First-principles data

Task: estimate the DFT-PBE result for a neutral lead vacancy (VPb) (next to 3 C) in Pb3C2Ge [P3m1] (24-atom cell, from the pure elements).
Answer: formation energy 2.85 eV

Q: What does DFT-PBEsol give for a neutral niobium vacancy (VNb) (site 2 of 2) in LaYNb2O8 [C2] (24-atom cell, from the pure elements) (remark: doubtful: it includes the strain energy of another functional's geometry)?
A: The formation energy is 16.50 eV.